Task: estimate the RPBE ΔSCF on r2SCAN+rVV10 geometries result for a surface Ru atom (bonded to H and 9 Ru; level with the adsorbate-free surface's top heavy atom; one of 2 alike) beside reacted (benzene)(1,3-cyclohexadiene)ruthenium (split into C12H13Ru (on Ru) and H (on Ru)) on clean (0001) surface of ruthenium (coverage 0.99 per nm²) (remark: its lab check passed, but had no case like this; other products may be lower).
Answer: Ru 3d5/2 binding energy (referenced to the Fermi level, calibrated to one measured line) 279.65 eV and Ru 3d5/2 BE shift from the substrate signal -0.35 eV

Task: estimate the RPBE ΔSCF on r2SCAN+rVV10 geometries result for a surface Ru atom (bonded to 6 Al and 4 Ru, and to N of the adsorbate; 0.1 Å above the adsorbate-free surface's top heavy atom) beside intact adsorbed NH3 on pristine RuAl(110) (coverage 1.00 per nm²) (remark: its lab check passed, but had no case like this; its calibration, in a metal, may not carry over).
Answer: Ru 3d5/2 binding energy (referenced to the Fermi level, calibrated to one measured line) 278.90 eV